Computed values

At the r²SCAN shifted to the HSE06 gap level, ThTi2O6 (thorium titanate) (C2/c) shows a direct absorption onset at α = 1 μm⁻¹ of 5.06 eV, a theoretical absorption onset relative to the band gap of 0.15 eV, a direct absorption onset at α = 10 μm⁻¹ of 5.18 eV, a 589 nm absorption coefficient due to k-conserving transitions of 0.00 per μm and an ideal solar cell efficiency for a 0.5 μm thick absorber with direct absorption only of 0.0 %.